Computed values

DFT (r2SCAN) predicts that Sn4SeTe3 (R-3m) (remark: without LO-TO splitting) has a highest zone-center phonon of 140 cm⁻¹. SevenNet-0 (machine-learned potential) predicts that CaCuTeF (P4/nmm) (-1.5% biaxial strain in the (001) plane) (remark: without LO-TO splitting) has a highest zone-center phonon of 273 cm⁻¹.